First-principles data

When 4H-SiC (P63mc) with Ti on 1.56% of the Si sites (7.6×10²⁰ cm⁻³) (periodic array of neutral dopants, site beside 4 C (quasi-cubic), at the undoped r2SCAN lattice, site symmetry 3m) is calculated with r2SCAN (remark: not checked against measurements; another form is close in energy, and other methods may prefer it), the mean nearest-neighbour distance of titanium is 2.005 Å, the minimum nearest-neighbor bond length d_min of Ti is 1.999 Å, the longest first-neighbour distance around the titanium atom is 2.024 Å, the displacement of the Ti atom from its ideal lattice site is 0.05 Å, the mean NN distance dNN of the replaced atom (undoped host) is 1.885 Å and the ⟨Δa/a⟩ expected on full cell relaxation is 0.136 %.